DFT results

the gas-phase reaction MgCp2 + NH3 → MgCp(NH2) + CpH by r2SCAN-D4//PBE0-D3(BJ) (remark: not checked against measurements) → reaction enthalpy at 298 K 104.6 kJ mol⁻¹
the gas-phase oxidative addition RhCp(CO) + SiH4 → RhH(SiH3)Cp(CO) by PW6B95-D3(BJ)//ωB97X-D3(BJ) (remark: the same calculation in ωB97M-V missed its lab check on transition metals' reaction enthalpies) → enthalpy of reaction at 298 K -193.3 kJ mol⁻¹
gas-phase reaction Ti(OiPr)4 + HF → TiF(OiPr)3 + iPrOH by ωB97M(2)//PBE0-D3(BJ) (remark: not checked against measurements) → reaction enthalpy at 298 K -40.4 kJ mol⁻¹
gas-phase reaction CH3CH2CH2CH3 → CH3CH2CH2 + CH3 by CCSD(T)//PBE0-D3(BJ) (remark: not checked against measurements) → reaction enthalpy at 298 K 370.6 kJ mol⁻¹
gas-phase reaction Zr(NMe2)4 + H2O → Zr(NMe2)3(OH) + HNMe2 by PBE0-D3(BJ) (remark: not checked against measurements) → reaction enthalpy at 298 K -56.8 kJ mol⁻¹, ΔS_rxn at 298 K and 1 bar 46 J/(mol K)
gas-phase reaction RuCp(allyl)(CO) + NH3 → Ru(allyl)(NH2)(CO) + CpH by ωB97M(2)//PBE0-D3(BJ) (remark: not checked against measurements) → reaction enthalpy at 298 K 250.9 kJ mol⁻¹
the gas-phase abstraction TaCl5 + SiH3 → TaCl4 + SiH3Cl by r2SCAN-D4//ωB97X-D3(BJ) (remark: the same calculation in ωB97M-V missed its lab check on transition metals' reaction enthalpies; strong spin-orbit coupling is left out) → enthalpy of reaction at 298 K -79.3 kJ mol⁻¹
gas-phase reaction SiBr3N(CH3)2 → CH3NCH2 + SiHBr3 by RPBE//PBE0-D3(BJ) (remark: not checked against measurements) → reaction enthalpy at 298 K 111.2 kJ mol⁻¹
gas-phase oxidative addition Rh(C2H4)(acac) + SiH2Cl2 → Rh(SiH2Cl)(C2H4)(acac)Cl, acac: acetylacetonate by PBE0-D3(BJ)//ωB97X-D3(BJ) (remark: the same calculation in ωB97M-V missed its lab check on transition metals' reaction enthalpies; the bond is only partly broken in the product) → enthalpy of reaction at 298 K -125.8 kJ mol⁻¹
gas-phase reaction WO3 → WO2 + O by r2SCAN+rVV10//PBE0-D3(BJ) (remark: not checked against measurements) → reaction enthalpy at 298 K 611.7 kJ mol⁻¹
gas-phase reaction Pb(OiPr)4 → Pb(OH)(OiPr)3 + propene by ωB97M-V//PBE0-D3(BJ) (remark: not checked against measurements) → reaction enthalpy at 298 K 69.3 kJ mol⁻¹, Gibbs free energy of reaction at 298 K and 1 bar 7 kJ mol⁻¹, Gibbs free energy of reaction at 500 K and 1 bar -38 kJ mol⁻¹, Gibbs free energy of reaction at 700 K and 1 bar -83 kJ mol⁻¹
gas-phase reaction TaCl4(NiPr2) → TaCl4(NHiPr) + propene by ωB97M(2)//PBE0-D3(BJ) (remark: not checked against measurements) → reaction enthalpy at 298 K 74.2 kJ mol⁻¹
gas-phase reaction BH2N(CH3)2 → CH3NCH2 + BH3 by ωB97M(2)//PBE0-D3(BJ) (remark: not checked against measurements) → reaction enthalpy at 298 K 261.7 kJ mol⁻¹
gas-phase reaction SiF3(NHMe) → SiHF3 + HN=CH2 by r2SCAN-D4//PBE0-D3(BJ) (remark: not checked against measurements) → reaction enthalpy at 298 K 190.0 kJ mol⁻¹
gas-phase reaction ZrI3 → ZrI2 + I by optB88-vdW//PBE0-D3(BJ) (remark: not checked against measurements; a ground state's spin is unsure) → reaction enthalpy at 298 K 364.0 kJ mol⁻¹
exchange reaction MoO2F2(g) + SiH2Cl2(g) → MoO2ClF(g) + SiH2ClF(g) by PW6B95-D3(BJ)//ωB97X-D3(BJ) (remark: not checked against measurements) → enthalpy of reaction at 298 K -46.3 kJ mol⁻¹
bimolecular oxidative-addition reaction between MoCl4(g) and H2(g) producing MoH2Cl4(g) by PW6B95-D3(BJ)//ωB97X-D3(BJ) (remark: the same calculation in ωB97M-V missed its lab check on transition metals' reaction enthalpies) → enthalpy of reaction at 298 K 151.8 kJ mol⁻¹
the gas-phase abstraction TaCl5 + SiCl3 → TaCl4 + SiCl4 by r2SCAN-D4//ωB97X-D3(BJ) (remark: the same calculation in ωB97M-V missed its lab check on transition metals' reaction enthalpies; strong spin-orbit coupling is left out) → enthalpy of reaction at 298 K -79.0 kJ mol⁻¹
gas-phase oxidative addition Rh(EtCp)(CO) + NH3 → RhH(EtCp)(NH2)(CO) by PBE0-D3(BJ)//ωB97X-D3(BJ) (remark: the same calculation in ωB97M-V missed its lab check on transition metals' reaction enthalpies) → enthalpy of reaction at 298 K -53.8 kJ mol⁻¹
gas-phase reaction RhHI2 → RhI + HI by r2SCAN-D4//PBE0-D3(BJ) (remark: not checked against measurements; a ground state's spin is unsure; spin-orbit coupling is treated only roughly; the program warned about an electronic state) → reaction enthalpy at 298 K 188.5 kJ mol⁻¹
the gas-phase reaction Hf(OMe)3(OEt) → HfH(OMe)3 + MeCHO by PBE0-D3(BJ) (remark: not checked against measurements) → reaction enthalpy at 298 K 226.1 kJ mol⁻¹, ΔS_rxn at 298 K and 1 bar 157 J/(mol K)
gas-phase reaction W(NMe2)5 → WH(NMe2)4 + MeN=CH2 by r2SCAN-D4//PBE0-D3(BJ) (remark: not checked against measurements) → reaction enthalpy at 298 K 134.6 kJ mol⁻¹
gas-phase reaction Al(dmap)(CH3)2 → Al(CH3)2 + dmap, dmap: 1-dimethylamino-2-propoxide by rev-vdW-DF2//PBE0-D3(BJ) (remark: not checked against measurements) → reaction enthalpy at 298 K 503.6 kJ mol⁻¹
gas-phase reaction SiH3(CF3) → SiH2 + CHF3 by ωB97M-V//PBE0-D3(BJ) → reaction enthalpy at 298 K 199.0 kJ mol⁻¹, Gibbs free energy of reaction at 298 K and 1 bar 153 kJ mol⁻¹, Gibbs free energy of reaction at 500 K and 1 bar 122 kJ mol⁻¹, Gibbs free energy of reaction at 700 K and 1 bar 93 kJ mol⁻¹